DFT results

Formula & Space group & Method & Result \\
\hline
Zr$_6$MoSb$_2$ & P$\bar{6}$2m, No. 189 & r2SCAN & shortest Zr–Mo bond length 2.69 Å; shortest Zr–Sb bond length 3.01 Å \\
ZrPtZn5 & P4/mmm & r2SCAN & mean net atomic charge of Zr from Bader analysis 1.41 e; mean net atomic charge of Pt from Bader analysis -1.32 e; mean net atomic charge of Zn from Bader analysis -0.02 e \\
BaBi$_3$ & Cmcm, No. 63 & r²SCAN+rVV10 & imaginary part of the interband dielectric function at 3 eV 12; imaginary part of the interband dielectric function at 5 eV 5.0 \\
CaBiInBr$_6$ & P$\bar{3}$1c, No. 163 & r²SCAN+rVV10 & calculated smallest same-k valence-to-conduction gap with SOC 1.61 eV \\
strontium hydroxide iodide & C2/m, No. 12 & r2SCAN & electric field gradient V$_{zz}$ at I 4.65 ×10²¹ V/m²; η$_Q$(I) 0.82; magnitude of the I quadrupole coupling constant 77.4 MHz; highest nuclear quadrupole resonance frequency of iodine 21.1 MHz \\
MgNi$_2$AsO$_6$ & P1, No. 1 & r²SCAN+U & 11 component of the elastic stiffness tensor in Voigt notation 339 GPa; 12 component of the elastic stiffness tensor in Voigt notation 143 GPa; 13 component of the elastic stiffness tensor in Voigt notation 112 GPa; 22 component of the elastic stiffness tensor in Voigt notation 327 GPa; 23 component of the elastic stiffness tensor in Voigt notation 105 GPa; 33 component of the elastic stiffness tensor in Voigt notation 309 GPa \\
SrPdAl & P4/nmm, No. 129 & r2SCAN & plasma frequency ω$_p$ 5.13 eV; RMS Fermi velocity 6.32 ×10⁵ m/s; resistivity–mean free path product (ρλ) 12.8 ×10⁻¹⁶ Ω m²; minimum plasma frequency 2.59 eV; largest principal value of ω$_p$ 6.01 eV; resistivity–mean free path product along the best axis 9.58 ×10⁻¹⁶ Ω m² \\
KCdICl2 & Cmcm & r²SCAN+rVV10 & electron mass parallel to the a-axis 0.34 m0; electron effective mass along c 0.38 m0; electron m* (∥ b) 0.64 m0 \\
Te$_2$I$_2$Br$_2$ & P1, No. 1 & r²SCAN+rVV10 & electron effective mass m$_n$* (density of states) 0.78 m0; CB effective density of states at 300 K 1.7e+19 cm^-3; energy separation between the two lowest conduction bands 0.45 eV; m$_h$* 1.1 m0; m$_{dh}$* 2.6 m0; valence-band effective DOS at 300 K 1.1e+20 cm^-3 \\
Sr$_2$Ag$_2$Au$_4$Al & I4/mmm, No. 139 & r2SCAN & N(E$_F$) with SOC 0.33 per eV per atom \\
Cr$_4$OF$_{11}$ & P2, No. 3 & HSE06 & largest sphere-integrated Cr moment magnitude 2.43 μB; largest sphere-integrated O moment magnitude 0.50 μB \\
Sr$_2$MgCu$_3$As$_4$ & P$\bar{4}$m2, No. 115 & r2SCAN & avg. Bader vol. (Sr) 18.5 Å3; avg. Bader vol. (Mg) 6.3 Å3; avg. Bader vol. (Cu) 15.3 Å3; avg. Bader vol. (As) 26.9 Å3 \\
La$_{12}$Co$_6$Si & Im$\bar{3}$, No. 204 & r2SCAN & plasma frequency ω$_p$ 1.81 eV; RMS Fermi velocity 2.26 ×10⁵ m/s; resistivity–mean free path product (ρλ) 37.8 ×10⁻¹⁶ Ω m²; spin polarization of the current 13 % \\
LaAgSnSe3 & P21/m & r²SCAN+rVV10 & electric field gradient V$_{zz}$ at Ag 3.24 ×10²¹ V/m²; η$_Q$(Ag) 0.59; electric field gradient V$_{zz}$ at La -6.15 ×10²¹ V/m²; η$_Q$(La) 0.89; magnitude of the La quadrupole coupling constant 30.6 MHz; highest nuclear quadrupole resonance frequency of lanthanum 6.00 MHz \\
BaCo$_6$S$_8$ & R$\bar{3}$, No. 148 & r2SCAN & electric field gradient V$_{zz}$ at Ba -8.53 ×10²¹ V/m²; η$_Q$(Ba) 0.02; magnitude of the Ba quadrupole coupling constant 48.7 MHz; highest nuclear quadrupole resonance frequency of barium 24.3 MHz; electric field gradient V$_{zz}$ at Co -3.13 ×10²¹ V/m²; η$_Q$(Co) 0.29 \\
Fe7Ga3 & C2/m & r2SCAN & electronic density of states at the Fermi level N(E$_F$) 0.42 per eV per atom \\
La$_3$CoAg$_2$ & Cmmm, No. 65 & r2SCAN & modulus of elasticity in shear 17.7 GPa; elastic modulus 47.4 GPa; transverse contraction ratio 0.34; mass per unit volume 7.18 g/cm³; bulk modulus (K) 46.2 GPa; elastic anisotropy index Aᵁ 0.59 \\
CsK3Zn2H8 & P-3m1 & r2SCAN & calculated energy band gap 3.16 eV \\
C$_9$H$_{12}$O$_8$Zn & P$\bar{1}$, No. 2 & r²SCAN+rVV10 & modulus of elasticity in shear 8.4 GPa; elastic modulus 22.4 GPa; transverse contraction ratio 0.34; mass per unit volume 1.92 g/cm³; bulk modulus (K) 19.2 GPa; elastic anisotropy index Aᵁ 8.6 \\
Na$_3$MnNp$_2$N$_6$ & C2/m, No. 12 & r2SCAN & shortest Np–N bond length 1.97 Å; shortest Mn–N bond length 2.00 Å; shortest Na–N bond length 2.52 Å \\
Pb3Bi2Te6 & R-3m & r²SCAN+rVV10 & 6s orbital population per Pb atom (occupied states) 1.9; centroid of the occupied Pb 6s PDOS (E$_{VBM}$ = 0) -7.68 eV; 6p orbital population per Pb atom (occupied states) 1.8; 6s orbital population per Bi atom (occupied states) 2.0; centroid of the occupied Bi 6s PDOS (E$_{VBM}$ = 0) -10.88 eV; 6p orbital population per Bi atom (occupied states) 2.6 \\
AgAu$_2$Zn & Immm, No. 71 & r2SCAN & electric field gradient V$_{zz}$ at Ag 6.18 ×10²¹ V/m²; η$_Q$(Ag) 0.60; electric field gradient V$_{zz}$ at Zn 3.94 ×10²¹ V/m²; η$_Q$(Zn) 0.24; magnitude of the Zn quadrupole coupling constant 11.6 MHz; highest nuclear quadrupole resonance frequency of zinc 3.45 MHz \\
TlCrMo$_2$O$_8$ & P$\bar{3}$m1, No. 164 & r²SCAN+U shifted to the HSE06 gap & static refractive index n(0) 2.00; optical dielectric constant 4.00; real refractive index (589 nm) 2.06; birefringence in the long-wavelength limit 0.001; birefringence Δn at 589 nm 0.010; Abbe number 24 \\
Y$_3$RhIr$_2$Zn$_2$Sn & Amm2, No. 38 & r2SCAN & imaginary part of the interband dielectric function at 3 eV 16; imaginary part of the interband dielectric function at 5 eV 7.8 \\
Ag$_2$InGaTe$_4$ & I$\bar{4}$2m, No. 121 & r²SCAN+rVV10 & ab-plane effective electron mass 0.052 m0; electron effective mass along c 0.082 m0 \\
V$_4$GaC$_2$S & P$\bar{6}$m2, No. 187 & r2SCAN & absorption cross section per unit volume of a small sphere in water from 400 to 700 nm 14 μm²/μm³; absorption cross section per unit volume of a small sphere in water from 700 to 1350 nm 5.9 μm²/μm³ \\
Ag$_3$NbTe$_2$Se$_2$ & Cmm2, No. 35 & r²SCAN+rVV10 & pressure derivative of the band gap -29.9 meV/GPa; calculated slope of E$_g$ versus the natural logarithm of volume 0.74 eV; calculated dE_g^dir/d ln V 0.09 eV; bulk modulus (K) 24.6 GPa \\
MoPt$_2$Ge$_2$Si & Pmc2$_1$, No. 26 & r2SCAN & R(450 nm) 46 %; R(550 nm) 47 %; R(633 nm) 48 %; R(650 nm) 48 % \\
Y$_4$IrSn$_3$ & Pmm2, No. 25 & r2SCAN & mean net atomic charge of Y from Bader analysis 1.59 e; mean net atomic charge of Ir from Bader analysis -2.22 e; mean net atomic charge of Sn from Bader analysis -1.38 e \\
Ni$_7$GaAs$_2$Te$_2$ & I4/mmm, No. 139 & r2SCAN & 5p orbital population per Te atom (occupied states) 4.2; occupied Te 5p band center relative to the Fermi level -4.08 eV \\
Cs2HgO2 & I4/mmm & GW (G0W0@r²SCAN) & calculated min. direct gap 4.38 eV; quasiparticle renormalization factor Z at the VBM 0.74; quasiparticle weight at the conduction band minimum 0.84; bandgap calculated with spin–orbit coupling (SOC) 4.20 eV; calculated smallest same-k valence-to-conduction gap with SOC 4.31 eV \\
rhombohedral Tl₃Bi₃US₈ (thallium bismuth uranium sulfide) & R-3m, No. 166 & r²SCAN+rVV10 shifted to the HSE06 gap & calculated absorption onset energy minus bandgap 0.78 eV; photon energy at which the direct absorption coefficient reaches 10 μm⁻¹ 2.82 eV; optical absorption coefficient for vertical transitions at a wavelength of 589 nm 2.0 per μm; ideal solar cell efficiency for a 0.5 μm thick absorber with direct absorption only 17.1 % \\